EV93 run on rhombohedral CsK2Cu3As2 (space group R-3m), at 8 GPa (remark: doubtful) finished: ε∞ (isotropic average) = 9.463, orientationally averaged refractive index in the long-wavelength limit = 3.076
hybrid DFT (HSE06) run on tetragonal CdSnGe2As4 (space group I-4) finished: calculated band gap = 0.0 eV
HISS run on Sn2Se (space group P63/mmc) (remark: without LO-TO splitting) finished: ω_max(Γ) = 144 cm⁻¹
DFT (r2SCAN) run on orthorhombic ZnGeN2 (space group Pna21), +1.5% biaxial strain in the (001) plane finished: εs = 10
DFT (PBEsol) run on tetragonal In4AlBi5 (space group I-4) finished: mean atomic volume = 37 Å³/atom
DFT (PBEsol) run on triclinic ZnTlAlSe2STe (space group P1) finished: calculated band gap = 0.5 eV
DFT (r2SCAN) run on trigonal PbTiTeO6 (space group P312) finished: average electron effective mass = 0.80 m_e
r²SCAN0 run on In2AlPSb2 (space group Cm) finished: calculated direct gap Eg,dir = 1.826 eV